DFT results

TiF4 adsorbed on bare W(110) (coverage 0.88 per nm², intact) was studied in vdW-DF2, where its min. d(Ti–W), adsorbate Ti to surface W equals 2.71 Å.